{"formula": "In5P3Sb2", "sg": "Imm2", "xc": "PBEsol", "formation energy per atom [eV per atom]": -0.12}
{"formula": "MoIrO5", "sg": "Amm2, No. 38", "case": "at a pressure of 4 GPa", "xc": "MS-B86bl", "N(E) within ~0.2 eV of E_F [states/eV per atom]": 0.242}
{"formula": "V2CaSe4", "sg": "Pnma, No. 62", "xc": "r²SCAN", "remark": "doubtful: the average over energy may be far from the value at the Fermi level itself, and can even change the other way", "N(E) within ~0.4 eV of E_F [states/eV per atom]": 0.497}
{"formula": "YNaO2", "sg": "P63/mmc, No. 194", "case": "at a pressure of 10 GPa", "xc": "PET-MAD-S 1.6 (machine-learned potential)", "single-crystal elastic constant C44 [GPa]": 27.69, "Hill-averaged Poisson ratio": 0.297, "longitudinal sound speed in the polycrystalline material [km s⁻¹]": 6.504, "polycrystalline shear wave velocity [km s⁻¹]": 3.492, "Debye temperature derived from elastic moduli [K]": 497.6}